Computed values

Zn2SnO4 (P4122) with H on 3.12% of the O sites (1.5×10²¹ cm⁻³) (periodic array of neutral dopants, site beside 3 Zn and 1 Sn, at the undoped r2SCAN lattice, site symmetry 1) was studied in r2SCAN (remark: not checked against measurements), where its mean nearest-neighbor distance of H equals 2.194 Å, its shortest nearest-neighbor distance of H equals 1.866 Å, its longest nearest-neighbor distance of H equals 2.555 Å, its displacement of H from the lattice site equals 0.30 Å, its mean nearest-neighbor distance of the replaced atom in the undoped host equals 2.042 Å and its mean linear lattice strain if the cell were freed equals 0.255 %.